DFT results

formula, space group, theory, result
K2Pt, "Fm-3m, no. 225", DFT (r2SCAN), energy above hull 139 meV/atom; cohesive energy 2.49 eV/atom; density 4.22 g/cm³; formation energy with spin-orbit coupling 0.045 eV/atom
CuNiF4, Pc, r2SCAN+U, formation energy -2.1 eV per atom